Relaxed structures from a DFT study of Fe on Zn's site in MgZnSe2 (P-4m2)

They can include metastable forms and reference structures, such as a clean host or a free molecule. Learned potentials proposed many of the starting structures, and made any amorphous part.

A periodic cell (FeMg24Se48Zn23, charge +1, net moment 5 μB), relaxed in r2SCAN+rVV10:
96
Lattice="0 8.1612 11.6317 8.1612 -12.2419 0 8.1612 12.2419 0" pbc="T T T"
Mg 8.166 4.083 0
Mg 12.239 4.086 0.001
Se 8.156 -6.129 1.531
Se 4.089 -2.032 1.529
Se 8.163 -2.041 1.526
Se 12.237 -2.04 1.526
Se 8.157 2.038 1.524
Se 12.249 2.041 1.523
Se 4.088 6.115 1.531
Se 8.166 6.122 1.524
Se 12.239 6.124 1.525
Se 8.154 10.21 1.528
Se 8.199 -10.204 1.566
Se 4.044 2.039 1.572
Zn 6.11 -6.112 2.903
Zn 10.202 -6.071 2.865
Zn 6.132 -2.053 2.905
Zn 10.2 -2.043 2.905
Fe 2.039 2.04 2.91
Zn 6.171 2.038 2.949
Zn 10.203 2.039 2.917
Zn 14.238 2.04 2.945
Zn 6.134 6.131 2.904
Zn 10.202 6.123 2.905
Zn 6.108 10.191 2.902
Zn 10.201 10.152 2.857
Se 2.037 0.03 4.242
Se 2.04 4.049 4.246
Se 6.12 -4.083 4.285
Se 10.201 -4.09 4.293
Se 6.109 -0.008 4.282
Se 10.2 -0.006 4.289
Se 14.293 -0.007 4.281
Se 6.112 4.086 4.282
Se 10.203 4.085 4.289
Se 14.295 4.085 4.282
Se 6.122 8.162 4.284
Se 10.2 8.174 4.29
Mg 8.154 -4.079 5.812
Mg 4.097 0.002 5.829
Mg 8.162 -0.001 5.82
Mg 12.239 -0.001 5.818
Mg 4.102 4.072 5.833
Mg 8.164 4.088 5.824
Mg 12.241 4.088 5.823
Mg 16.301 4.074 5.836
Mg 4.087 8.163 5.812
Mg 8.155 8.159 5.814
Mg 12.246 8.16 5.812
Mg 8.139 12.243 5.832
Se 8.175 -6.121 7.334
Se 8.162 -2.043 7.34
Se 4.071 2.034 7.343
Se 8.158 2.04 7.344
Se 12.247 2.04 7.343
Se 4.069 6.119 7.331
Se 8.159 6.129 7.348
Se 12.245 6.13 7.347
Se 4.084 10.199 7.339
Se 8.173 10.202 7.332
Se 12.23 10.203 7.33
Se 8.17 14.277 7.344
Zn 6.118 -2.039 8.707
Zn 10.204 -2.042 8.708
Zn 6.123 2.035 8.73
Zn 10.203 2.042 8.722
Zn 2.043 6.117 8.725
Zn 6.115 6.122 8.719
Zn 10.203 6.123 8.726
Zn 14.289 6.123 8.719
Zn 6.125 10.2 8.712
Zn 10.202 10.201 8.725
Zn 6.119 14.276 8.731
Zn 10.201 14.279 8.74
Se 6.124 -0.015 10.111
Se 10.204 -0.012 10.106
Se 2.04 4.083 10.107
Se 6.119 4.081 10.1
Se 10.201 4.079 10.105
Se 14.283 4.081 10.098
Se 2.044 8.169 10.105
Se 6.119 8.17 10.107
Se 10.204 8.166 10.103
Se 14.287 8.174 10.103
Se 6.12 12.227 10.113
Se 10.204 12.237 10.106
Mg 8.168 0.022 11.613
Mg 4.082 4.077 11.626
Mg 8.159 4.087 11.626
Mg 12.242 4.088 11.625
Mg 0.006 8.139 11.609
Mg 4.079 8.141 11.614
Mg 8.166 8.156 11.628
Mg 12.241 8.158 11.628
Mg 4.076 12.264 11.617
Mg 8.157 16.317 11.625

A periodic cell (FeMg12Se24Zn11, charge +1, net moment 5 μB), relaxed in HSE06:
48
Lattice="-4.0806 -8.1612 -5.8158 4.0806 -8.1612 5.8158 -8.1612 4.0806 5.8158" pbc="T T T"
Zn -6.161 -6.117 -2.858
Fe -2.043 -6.12 -2.908
Se -2.047 -8.14 -1.568
Se -2.045 -4.105 -1.562
Se -2.041 -12.24 -1.517
Se -6.123 -8.168 -1.525
Se -6.12 -4.063 -1.515
Mg -4.107 -8.153 0.01
Mg -8.166 -4.097 -0.009
Mg -4.103 -4.093 0.019
Se -4.069 -10.196 1.506
Se -0.014 -10.198 1.518
Se -8.158 -6.119 1.521
Se -4.075 -6.126 1.525
Se -0.014 -6.124 1.532
Se -4.089 -2.043 1.513
Se -0.028 -2.044 1.512
Se 0.029 -14.28 1.556
Se -8.191 -2.036 1.566
Zn -6.114 -10.198 2.881
Zn -2.053 -10.187 2.909
Zn -10.213 -6.173 2.852
Zn -6.115 -6.131 2.908
Zn -2.049 -6.124 2.928
Zn -2.059 -2.052 2.919
Zn -6.073 -2.042 2.96
Se -6.109 -12.226 4.286
Se -6.115 -8.172 4.288
Se -2.042 -8.168 4.307
Se 2.043 -8.158 4.303
Se -6.123 -4.093 4.296
Se -2.046 -4.083 4.297
Se -6.118 0.013 4.294
Mg -0.003 -8.157 5.819
Mg -8.149 -8.137 5.795
Mg -4.086 -8.135 5.805
Mg -8.146 -4.069 5.826
Mg -4.078 -4.076 5.819
Mg -0.008 -4.075 5.811
Mg -8.141 -0.016 5.827
Mg -4.078 -0.003 5.819
Mg -8.143 4.06 5.795
Se -4.069 -6.118 7.343
Se 0.017 -6.114 7.334
Se -4.085 -2.039 7.336
Zn -6.12 -6.069 8.678
Zn -2.022 -6.109 8.724
Zn -6.119 -2.038 8.716

A periodic cell (FeMg12Se24Zn11, net moment 4 μB), relaxed in HSE06:
48
Lattice="-4.0806 -8.1612 -5.8158 4.0806 -8.1612 5.8158 -8.1612 4.0806 5.8158" pbc="T T T"
Zn -6.143 -6.117 -2.906
Fe -2.044 -6.119 -2.907
Se -2.042 -12.25 -1.522
Se -6.123 -8.161 -1.521
Se -2.051 -8.189 -1.524
Se -6.127 -4.078 -1.516
Se -2.037 -4.052 -1.523
Mg -0.004 -12.243 0.001
Mg -8.159 -8.164 0.003
Mg -4.084 -8.166 0
Mg -8.161 -4.074 0.011
Mg -4.079 -4.077 -0.004
Mg -0.001 -4.077 -0.003
Se -0.03 -14.287 1.518
Se -4.085 -10.203 1.522
Se -0.005 -10.198 1.513
Se -8.152 -6.124 1.518
Se -4.078 -6.12 1.512
Se -0.002 -6.123 1.507
Se -8.135 -2.028 1.525
Se -4.07 -2.039 1.518
Se 0.007 -2.04 1.516
Zn -6.121 -10.202 2.914
Zn -2.042 -10.2 2.907
Zn 2.033 -10.18 2.903
Zn -10.195 -6.139 2.901
Zn -6.114 -6.125 2.91
Zn -2.037 -6.12 2.901
Zn -6.099 -2.042 2.912
Zn -2.03 -2.039 2.903
Se -6.123 -12.238 4.308
Se -6.121 -8.162 4.303
Se -2.04 -8.157 4.293
Se 2.033 -8.15 4.293
Se -6.115 -4.084 4.298
Se -2.038 -4.08 4.29
Se -6.118 0 4.301
Mg -4.076 -8.155 5.818
Mg -0.003 -8.158 5.818
Mg 4.071 -8.16 5.814
Mg -8.166 -4.083 5.805
Mg -4.075 -4.08 5.816
Mg -0.001 -4.081 5.815
Se -4.085 -6.115 7.339
Se -0.018 -6.118 7.34
Se -4.079 -2.042 7.338
Zn -2.05 -6.118 8.735
Zn -6.124 -2.039 8.716

A periodic cell (FeMg12Se24Zn11, charge -1, net moment 3 μB), relaxed in HSE06:
48
Lattice="-4.0806 -8.1612 -5.8158 4.0806 -8.1612 5.8158 -8.1612 4.0806 5.8158" pbc="T T T"
Zn -6.107 -6.122 -2.954
Zn -2.034 -10.177 -2.867
Fe -2.04 -6.12 -2.906
Se -2.04 -12.25 -1.524
Se -6.123 -8.156 -1.519
Se -2.04 -8.175 -1.511
Se -6.128 -4.093 -1.527
Se -2.042 -4.064 -1.513
Mg -0.017 -16.297 0.025
Mg -0.011 -12.265 0.023
Mg -4.075 -12.244 0
Mg -8.161 -8.156 -0.001
Mg -4.056 -8.169 -0.019
Mg -0.025 -8.172 -0.021
Mg -8.15 -4.055 0.022
Mg -4.061 -4.07 -0.026
Mg -0.03 -4.063 -0.02
Se -0.018 -14.281 1.512
Se -4.092 -10.204 1.528
Se 0.007 -10.2 1.519
Se -8.159 -6.122 1.522
Se -4.085 -6.118 1.509
Se 0.007 -6.117 1.5
Se -8.142 -2.038 1.514
Se -4.063 -2.038 1.521
Se 0.02 -2.038 1.522
Zn -6.123 -10.205 2.931
Zn -2.031 -10.213 2.904
Zn 2.031 -10.222 2.949
Zn -6.119 -6.116 2.909
Zn -2.034 -6.12 2.886
Zn 2.033 -6.12 2.906
Zn -6.134 -2.035 2.868
Zn -2.019 -2.028 2.897
Se -6.127 -12.247 4.314
Se -6.123 -8.154 4.307
Se -2.043 -8.156 4.284
Se 2.037 -8.149 4.292
Se -6.117 -4.073 4.297
Se -2.037 -4.08 4.289
Se -6.122 -0.005 4.302
Mg -4.073 -8.184 5.838
Mg -0.002 -8.162 5.812
Mg -4.081 -4.084 5.814
Se -4.094 -6.117 7.336
Se -0.033 -6.122 7.336
Se -4.077 -2.04 7.337
Zn -2.063 -6.123 8.736

A periodic cell (FeMg12Se24Zn11, charge -2), relaxed in HSE06 with forces of up to 0.14 eV/Å left:
48
Lattice="-4.0806 -8.1612 -5.8158 4.0806 -8.1612 5.8158 -8.1612 4.0806 5.8158" pbc="T T T"
Mg -4.062 -8.11 -5.77
Fe -2.197 -6.176 -3.079
Zn -6.145 -6.102 -2.943
Zn -2.041 -10.095 -2.847
Se -2.016 -8.05 -1.569
Se -2.038 -4.24 -1.619
Se -2.04 -12.219 -1.54
Se -6.128 -8.155 -1.52
Se -6.154 -4.072 -1.502
Mg -4.013 -8.134 -0.069
Mg -4.009 -4.085 -0.082
Mg -0.011 -12.255 0.02
Mg -4.066 -12.246 -0.006
Mg -0.045 -8.161 -0.031
Mg -8.168 -8.146 0
Mg -0.084 -4.065 -0.05
Mg -8.185 -4.007 0.065
Se -0.087 -14.254 1.5
Se -4.09 -10.182 1.494
Se 0.001 -10.193 1.522
Se -8.159 -6.116 1.522
Se -4.089 -6.11 1.508
Se 0.012 -6.11 1.511
Se -4.063 -2.057 1.496
Se 0.027 -2.037 1.51
Se -8.262 -2.048 1.605
Zn -6.176 -2.031 2.814
Zn -6.116 -10.201 2.911
Zn -2.04 -10.212 2.897
Zn -6.123 -6.108 2.912
Zn -2.037 -6.127 2.886
Zn 2.035 -6.121 2.924
Zn -2.019 -2.026 2.875
Zn 2.008 -10.303 2.998
Se -6.123 -12.242 4.29
Se -6.122 -8.162 4.296
Se -2.062 -8.163 4.297
Se 2.062 -8.168 4.295
Se -6.117 -4.066 4.299
Se -2.042 -4.077 4.289
Se -6.134 -0.007 4.308
Mg 0.01 -8.167 5.8
Mg -4.089 -4.104 5.819
Mg -4.098 -8.248 5.879
Se -4.128 -6.14 7.334
Se -0.07 -6.125 7.333
Se -4.081 -2.044 7.331
Zn -2.104 -6.135 8.732

A periodic cell (FeMg12Se24Zn11, charge -2, net moment 2 μB), relaxed in HSE06:
48
Lattice="-4.0806 -8.1612 -5.8158 4.0806 -8.1612 5.8158 -8.1612 4.0806 5.8158" pbc="T T T"
Zn -2.053 -10.179 -2.88
Zn -6.136 -6.119 -2.947
Fe -2.083 -6.125 -2.936
Se -2.048 -12.253 -1.531
Se -2.046 -8.177 -1.514
Se -6.145 -8.148 -1.518
Se -6.144 -4.096 -1.527
Se -2.049 -4.068 -1.515
Mg -0.013 -16.305 0.01
Mg -0.01 -12.253 0.004
Mg -4.073 -8.164 -0.034
Mg -8.167 -4.069 0.012
Mg -4.077 -4.073 -0.035
Mg -0.029 -4.066 -0.027
Se -0.053 -14.278 1.485
Se -4.087 -10.194 1.51
Se 0.006 -10.193 1.503
Se -8.184 -6.128 1.518
Se -4.089 -6.119 1.49
Se -0.003 -6.115 1.489
Se -8.163 -2.046 1.498
Se -4.08 -2.044 1.504
Se 0.003 -2.043 1.51
Zn -6.119 -10.201 2.919
Zn -2.036 -10.209 2.905
Zn 2.016 -10.226 2.941
Zn -6.125 -6.114 2.901
Zn -2.046 -6.117 2.89
Zn 2.027 -6.123 2.887
Zn -6.151 -2.039 2.862
Zn -2.039 -2.026 2.902
Se -6.133 -12.249 4.304
Se -6.124 -8.153 4.301
Se -2.057 -8.155 4.291
Se 2.032 -8.153 4.288
Se -6.123 -4.07 4.286
Se -2.056 -4.073 4.296
Se -6.136 -0.01 4.291
Mg -4.085 -8.184 5.832
Mg -0.013 -8.165 5.805
Mg -8.18 -4.083 5.786
Mg -4.097 -4.082 5.816
Mg -0.009 -4.073 5.806
Mg -4.102 0.004 5.811
Se -4.114 -6.118 7.334
Se -0.042 -6.118 7.317
Se -4.085 -2.037 7.332
Zn -2.077 -6.127 8.733

A periodic cell (FeMg12Se24Zn11, charge +3, net moment 1 μB), relaxed in HSE06 with forces of up to 0.15 eV/Å left:
48
Lattice="-4.0806 -8.1612 -5.8158 4.0806 -8.1612 5.8158 -8.1612 4.0806 5.8158" pbc="T T T"
Zn -6.153 -6.103 -2.88
Se -2.074 -8.174 -1.576
Se -2.035 -4.055 -1.569
Se -2.046 -12.249 -1.527
Se -6.131 -8.165 -1.545
Se -6.103 -4.06 -1.526
Mg -8.153 -8.177 0.015
Mg -4.099 -8.16 -0.004
Mg -8.134 -4.086 0.014
Mg -4.071 -4.094 -0.005
Se -0.034 -14.284 1.536
Se -4.084 -10.195 1.538
Se -0.019 -10.189 1.508
Se -8.137 -6.13 1.539
Se -4.072 -6.129 1.532
Se -0.01 -6.128 1.512
Se -4.057 -2.046 1.517
Se 0.002 -2.046 1.51
Se -8.126 -2.029 1.557
Zn -6.115 -10.204 2.919
Zn -2.047 -10.176 2.898
Zn -10.195 -6.16 2.854
Zn -6.101 -6.143 2.918
Zn -2.034 -6.12 2.899
Fe -10.206 -2.029 2.867
Zn -6.055 -2.047 2.93
Zn -2.015 -2.047 2.905
Se -6.087 -12.236 4.315
Se -6.107 -8.171 4.315
Se -2.031 -8.154 4.298
Se 2.049 -8.153 4.289
Se -6.118 -4.092 4.281
Se -2.044 -4.083 4.281
Se -6.108 -0.004 4.286
Mg 0.005 -8.151 5.807
Mg -8.154 -8.147 5.798
Mg -4.063 -8.138 5.814
Mg -8.167 -4.067 5.781
Mg -4.07 -4.073 5.814
Mg -0.008 -4.067 5.811
Mg -8.156 -0.012 5.798
Se -0.009 -6.11 7.349
Se -4.068 -6.107 7.357
Se -4.072 -2.05 7.367
Zn -6.136 -6.072 8.661
Zn -6.133 -2.038 8.677
Zn -2.036 -6.109 8.753
Mg -4.063 -4.087 11.61

A periodic cell (FeMg12Se24Zn11, charge +3, net moment 3 μB), relaxed in HSE06:
48
Lattice="-4.0806 -8.1612 -5.8158 4.0806 -8.1612 5.8158 -8.1612 4.0806 5.8158" pbc="T T T"
Zn -6.15 -6.111 -2.875
Se -2.044 -8.134 -1.585
Se -2.042 -4.103 -1.584
Se -2.035 -12.242 -1.516
Se -6.112 -8.175 -1.532
Se -6.115 -4.057 -1.516
Mg -4.095 -8.156 -0.011
Mg -8.15 -4.104 -0.001
Mg -4.088 -4.096 -0.008
Se -4.075 -10.193 1.53
Se -0.019 -10.179 1.516
Se -8.145 -6.139 1.539
Se -4.07 -6.127 1.538
Se -0.003 -6.123 1.533
Se -0.015 -2.058 1.513
Se -4.081 -2.047 1.516
Se 0.03 -14.276 1.562
Se -8.188 -2.034 1.57
Zn -10.204 -6.17 2.848
Zn -6.112 -10.197 2.894
Zn -2.047 -10.183 2.892
Zn -6.108 -6.137 2.903
Zn -2.036 -6.122 2.897
Fe -10.203 -2.038 2.898
Zn -6.075 -2.045 2.93
Zn -2.044 -2.048 2.884
Se -6.101 -12.234 4.306
Se -6.107 -8.167 4.305
Se -2.039 -8.156 4.309
Se 2.047 -8.157 4.302
Se -6.115 -4.088 4.289
Se -2.035 -4.082 4.291
Se -6.109 0.003 4.291
Mg -8.153 -8.134 5.794
Mg -4.078 -8.127 5.814
Mg 0.009 -8.148 5.804
Mg -8.148 -4.066 5.794
Mg -4.074 -4.076 5.799
Mg 0.004 -4.076 5.799
Mg -8.144 -0.016 5.794
Mg -4.068 -0.011 5.802
Se -4.063 -6.1 7.364
Se 0.019 -6.112 7.354
Se -4.077 -2.047 7.368
Zn -6.131 -6.063 8.66
Zn -2.022 -6.107 8.719
Zn -6.125 -2.034 8.71
Mg -4.067 -4.095 11.61

A periodic cell (FeMg12Se24Zn11, charge -2, net moment 4 μB), relaxed in HSE06:
48
Lattice="-4.0806 -8.1612 -5.8158 4.0806 -8.1612 5.8158 -8.1612 4.0806 5.8158" pbc="T T T"
Mg -4.078 -8.14 -5.792
Zn -2.041 -10.18 -2.868
Zn -6.103 -6.12 -2.945
Fe -2.039 -6.12 -2.897
Se -2.037 -12.251 -1.509
Se -6.135 -8.154 -1.516
Se -2.039 -8.178 -1.497
Se -6.134 -4.092 -1.521
Se -2.038 -4.06 -1.5
Mg 0.006 -12.258 0.022
Mg -4.069 -8.168 -0.023
Mg -8.157 -4.064 0.019
Mg -4.069 -4.075 -0.028
Mg -0.014 -4.069 -0.015
Se -0.011 -14.28 1.506
Se -4.081 -10.201 1.513
Se 0.015 -10.194 1.519
Se -8.174 -6.128 1.519
Se -4.089 -6.121 1.499
Se 0.005 -6.119 1.511
Se -8.153 -2.042 1.503
Se -4.07 -2.04 1.504
Se 0.009 -2.043 1.524
Zn -6.112 -10.202 2.922
Zn -2.03 -10.21 2.909
Zn 2.041 -10.218 2.946
Zn -6.123 -6.118 2.906
Zn -2.046 -6.121 2.896
Zn -6.14 -2.04 2.865
Zn -2.036 -2.031 2.908
Se -6.121 -12.248 4.305
Se -6.116 -8.155 4.303
Se -2.046 -8.158 4.297
Se 2.043 -8.148 4.305
Se -6.114 -4.073 4.291
Se -2.047 -4.079 4.3
Se -6.118 -0.008 4.293
Mg -4.077 -8.181 5.838
Mg -0.006 -8.162 5.808
Mg -8.171 -4.086 5.798
Mg -4.089 -4.078 5.817
Mg -0.004 -4.078 5.812
Mg -4.09 0.003 5.815
Se -4.088 -6.112 7.334
Se -0.016 -6.12 7.32
Se -4.079 -2.038 7.335
Zn -2.048 -6.124 8.731
Zn -6.124 -2.038 8.717

A periodic cell (FeMg12Se24Zn11, charge +3, net moment 5 μB), relaxed in HSE06:
48
Lattice="-4.0806 -8.1612 -5.8158 4.0806 -8.1612 5.8158 -8.1612 4.0806 5.8158" pbc="T T T"
Zn -6.148 -6.113 -2.872
Fe -2.047 -6.121 -2.909
Se -2.039 -8.137 -1.567
Se -2.036 -4.107 -1.562
Se -2.028 -12.237 -1.522
Se -6.129 -8.169 -1.521
Se -6.121 -4.063 -1.505
Mg -4.1 -8.148 -0.014
Mg -8.177 -4.095 -0.02
Mg -4.089 -4.1 0.002
Se -4.07 -10.185 1.536
Se -0.009 -10.195 1.517
Se -8.16 -6.119 1.534
Se -0.006 -6.126 1.543
Se -4.096 -2.054 1.542
Se -0.023 -2.051 1.513
Se 0.03 -14.28 1.551
Se -4.077 -6.129 1.563
Se -8.192 -2.036 1.568
Zn -10.216 -6.179 2.836
Zn -6.128 -10.196 2.882
Zn -2.036 -10.189 2.895
Zn -6.131 -6.126 2.912
Zn -2.032 -6.128 2.919
Zn -2.05 -2.052 2.899
Zn -6.093 -2.041 2.96
Se -6.114 -12.228 4.281
Se -6.124 -8.168 4.285
Se -2.041 -8.171 4.32
Se 2.056 -8.163 4.301
Se -6.134 -4.09 4.301
Se -2.049 -4.08 4.305
Se -6.124 0.013 4.297
Mg 0.016 -8.161 5.809
Mg -8.147 -8.138 5.795
Mg -4.103 -8.133 5.797
Mg -8.15 -4.068 5.826
Mg -4.096 -4.078 5.807
Mg 0.007 -4.07 5.791
Mg -8.139 -0.02 5.826
Mg -4.089 0 5.806
Mg -8.136 4.056 5.794
Se -4.069 -6.115 7.361
Se 0.02 -6.11 7.358
Se -4.092 -2.038 7.357
Zn -6.126 -6.062 8.659
Zn -2.026 -6.11 8.721
Zn -6.125 -2.04 8.714

A periodic cell (FeMg12Se24Zn11, charge +1, net moment 5 μB), relaxed in DD-RSH-CAM:
48
Lattice="-4.0806 -8.1612 -5.8158 4.0806 -8.1612 5.8158 -8.1612 4.0806 5.8158" pbc="T T T"
Zn -6.165 -6.116 -2.86
Fe -2.043 -6.119 -2.909
Se -2.04 -12.241 -1.502
Se -6.122 -8.169 -1.51
Se -2.046 -8.138 -1.54
Se -6.12 -4.063 -1.499
Se -2.046 -4.102 -1.534
Mg -4.109 -8.154 0.015
Mg -8.169 -4.101 -0.013
Mg -4.105 -4.093 0.025
Se 0.023 -14.279 1.528
Se -4.073 -10.197 1.494
Se -0.012 -10.2 1.501
Se -8.155 -6.118 1.503
Se -4.075 -6.125 1.512
Se -0.008 -6.124 1.514
Se -8.187 -2.036 1.535
Se -4.091 -2.042 1.498
Se -0.019 -2.043 1.496
Zn -6.119 -10.197 2.886
Zn -2.052 -10.186 2.909
Zn -10.207 -6.172 2.856
Zn -6.117 -6.128 2.909
Zn -2.044 -6.124 2.926
Zn -2.056 -2.054 2.913
Zn -6.076 -2.042 2.958
Se -6.113 -12.23 4.3
Se -6.117 -8.168 4.304
Se -2.043 -8.165 4.325
Se 2.041 -8.161 4.32
Se -6.125 -4.09 4.313
Se -2.046 -4.083 4.314
Se -6.122 0.01 4.311
Mg -0.002 -8.156 5.821
Mg -8.15 -8.133 5.791
Mg -4.089 -8.131 5.802
Mg -8.141 -4.07 5.83
Mg -4.08 -4.078 5.82
Mg -0.006 -4.076 5.811
Mg -8.138 -0.016 5.831
Mg -4.08 -0.003 5.819
Mg -8.146 4.057 5.791
Se -4.067 -6.119 7.327
Se 0.016 -6.114 7.316
Se -4.085 -2.039 7.32
Zn -6.119 -6.068 8.677
Zn -2.022 -6.112 8.722
Zn -6.117 -2.041 8.719

A periodic cell (FeMg12Se24Zn11, net moment 4 μB), relaxed in DD-RSH-CAM with forces of up to 0.11 eV/Å left:
48
Lattice="-4.0806 -8.1612 -5.8158 4.0806 -8.1612 5.8158 -8.1612 4.0806 5.8158" pbc="T T T"
Zn -6.151 -6.12 -2.906
Fe -2.045 -6.119 -2.908
Se -2.047 -12.253 -1.509
Se -6.124 -8.162 -1.505
Se -2.043 -8.213 -1.489
Se -6.124 -4.079 -1.506
Se -2.044 -4.028 -1.487
Mg -0.009 -12.236 -0.008
Mg -8.158 -8.165 0.004
Mg -4.086 -8.169 0.004
Mg -8.156 -4.082 0.002
Mg -4.087 -4.073 0.005
Se -0.055 -14.279 1.483
Se -4.085 -10.206 1.509
Se -0.004 -10.201 1.503
Se -8.152 -6.125 1.504
Se -4.079 -6.121 1.498
Se -0.003 -6.122 1.493
Se -8.11 -2.036 1.489
Se -4.067 -2.034 1.506
Se 0.006 -2.039 1.501
Zn -6.122 -10.202 2.914
Zn -2.042 -10.2 2.907
Zn 2.035 -10.173 2.903
Zn -10.196 -6.146 2.9
Zn -6.114 -6.124 2.909
Zn -2.038 -6.119 2.902
Zn -6.093 -2.041 2.914
Zn -2.029 -2.039 2.905
Se -6.124 -12.238 4.322
Se -6.12 -8.162 4.317
Se -2.038 -8.157 4.305
Se 2.031 -8.146 4.308
Se -6.114 -4.084 4.313
Se -2.038 -4.08 4.305
Se -6.117 0.001 4.316
Mg -4.072 -8.152 5.814
Mg -0.004 -8.157 5.818
Mg 4.068 -8.163 5.81
Mg -8.157 -4.087 5.814
Mg -4.073 -4.08 5.816
Mg -0.002 -4.081 5.816
Mg -8.16 0.006 5.816
Se -4.084 -6.114 7.323
Se -0.022 -6.118 7.323
Se -4.078 -2.042 7.323
Zn -2.051 -6.118 8.735
Zn -6.124 -2.039 8.714

A periodic cell (FeMg12Se24Zn11, charge -1, net moment 3 μB), relaxed in DD-RSH-CAM:
48
Lattice="-4.0806 -8.1612 -5.8158 4.0806 -8.1612 5.8158 -8.1612 4.0806 5.8158" pbc="T T T"
Zn -6.111 -6.123 -2.953
Zn -2.034 -10.18 -2.869
Fe -2.041 -6.12 -2.906
Se -2.043 -12.251 -1.511
Se -6.123 -8.156 -1.504
Se -2.04 -8.193 -1.481
Se -6.126 -4.094 -1.514
Se -2.042 -4.046 -1.483
Mg -0.019 -16.3 0.02
Mg -0.013 -12.262 0.019
Mg -4.076 -12.244 0.001
Mg -8.161 -8.157 -0.001
Mg -4.059 -8.172 -0.014
Mg -0.022 -8.174 -0.016
Mg -8.148 -4.058 0.017
Mg -4.064 -4.067 -0.021
Mg -0.026 -4.062 -0.015
Se -0.037 -14.281 1.483
Se -4.093 -10.207 1.516
Se 0.008 -10.201 1.507
Se -8.16 -6.124 1.506
Se -4.086 -6.118 1.495
Se 0.008 -6.117 1.487
Se -8.124 -2.038 1.485
Se -4.062 -2.035 1.508
Se 0.021 -2.037 1.508
Zn -6.123 -10.204 2.932
Zn -2.032 -10.213 2.905
Zn 2.032 -10.219 2.947
Zn -6.12 -6.114 2.909
Zn -2.034 -6.119 2.884
Zn 2.034 -6.12 2.905
Zn -6.132 -2.035 2.87
Zn -2.018 -2.028 2.898
Se -6.127 -12.249 4.327
Se -6.123 -8.152 4.32
Se -2.04 -8.154 4.295
Se 2.034 -8.148 4.305
Se -6.116 -4.073 4.313
Se -2.037 -4.08 4.303
Se -6.121 -0.005 4.317
Mg -4.07 -8.181 5.832
Mg -0.003 -8.162 5.812
Mg -4.08 -4.083 5.814
Se -4.094 -6.115 7.32
Se -0.034 -6.122 7.321
Se -4.076 -2.04 7.322
Zn -2.064 -6.124 8.735

A periodic cell (FeMg12Se24Zn11, charge -2), relaxed in DD-RSH-CAM:
48
Lattice="-4.0806 -8.1612 -5.8158 4.0806 -8.1612 5.8158 -8.1612 4.0806 5.8158" pbc="T T T"
Zn -6.212 -6.086 -2.876
Se -2.085 -4.335 -1.674
Se -2.059 -12.128 -1.61
Se -6.14 -8.186 -1.525
Se -6.227 -4.078 -1.43
Se -2.032 -8.126 -1.264
Mg -3.989 -12.262 -0.054
Mg -0.124 -12.201 -0.057
Mg -0.117 -4.185 -0.078
Mg -4.059 -4.146 -0.083
Mg -4.118 -8.163 0.042
Mg 0.021 -8.168 0.101
Mg -8.337 -4.063 0.137
Mg -12.104 -4.059 0.16
Se -0.113 -2.169 1.423
Se -0.182 -14.181 1.486
Se -4.094 -10.236 1.513
Se -8.079 -6.178 1.518
Se -4.076 -6.111 1.548
Se -4.082 -2.101 1.474
Se -8.077 -1.976 1.513
Se 0.01 -10.231 1.559
Se 0.059 -6.12 1.566
Zn -10.246 -4.931 2.154
Fe -10.276 -2.419 2.653
Zn -6.138 -10.206 2.898
Zn -2.056 -10.241 2.928
Zn -2.002 -6.117 2.902
Zn -2.04 -2.09 2.881
Zn -6.091 -2.029 2.911
Zn 2.035 -10.321 3
Zn -6.114 -6.126 2.951
Zn 2.066 -6.087 3.066
Se -6.145 -12.263 4.229
Se -6.132 -8.186 4.349
Se -2.01 -8.17 4.304
Se 2.128 -8.225 4.346
Se -6.125 -4.071 4.346
Se -2.045 -4.098 4.35
Se -6.135 0 4.331
Mg -4.054 -8.162 5.805
Mg 0.062 -8.205 5.802
Mg -4.085 -4.08 5.846
Mg -4.086 -0.004 5.829
Se -4.13 -6.134 7.317
Se -0.054 -6.15 7.292
Se -4.105 -2.043 7.335
Zn -2.082 -6.149 8.692

A periodic cell (FeMg12Se24Zn11, charge -2, net moment 4 μB), relaxed in DD-RSH-CAM:
48
Lattice="-4.0806 -8.1612 -5.8158 4.0806 -8.1612 5.8158 -8.1612 4.0806 5.8158" pbc="T T T"
Zn -6.234 -6.083 -2.865
Se -2.075 -12.117 -1.628
Se -2.098 -4.239 -1.603
Se -6.131 -8.194 -1.529
Se -6.254 -4.086 -1.416
Se -2.025 -8.175 -1.276
Mg -3.99 -12.269 -0.053
Mg -0.133 -12.186 -0.088
Mg -0.102 -4.167 -0.052
Mg -4.095 -4.119 -0.054
Mg -8.154 -8.174 0.012
Mg -4.121 -8.165 0.042
Mg 0.033 -8.18 0.094
Mg -8.389 -4.086 0.146
Mg -12.063 -4.086 0.166
Se -0.227 -14.166 1.453
Se -4.088 -10.235 1.506
Se -8.022 -6.206 1.516
Se -4.048 -6.109 1.538
Se -0.147 -2.182 1.452
Se -4.092 -2.085 1.493
Se -8.035 -1.972 1.487
Se 0.008 -10.237 1.56
Se 0.071 -6.134 1.554
Zn -10.237 -4.989 2.111
Fe -10.288 -2.381 2.675
Zn -2.056 -10.256 2.933
Zn -6.139 -10.199 2.877
Zn -6.078 -6.145 2.949
Zn -1.987 -6.111 2.895
Zn -2.061 -2.105 2.897
Zn -6.083 -2.018 2.924
Zn 2.028 -10.265 3.006
Zn 2.064 -6.087 3.068
Se -6.153 -12.262 4.185
Se -1.996 -8.166 4.289
Se -6.121 -4.077 4.336
Se -6.137 0.01 4.342
Se -6.12 -8.196 4.355
Se 2.149 -8.203 4.367
Se -2.052 -4.111 4.364
Mg -4.036 -8.155 5.795
Mg 0.065 -8.204 5.799
Mg -4.092 -4.086 5.852
Se -0.063 -6.156 7.292
Se -4.148 -6.142 7.316
Se -4.114 -2.048 7.331
Zn -2.094 -6.155 8.68
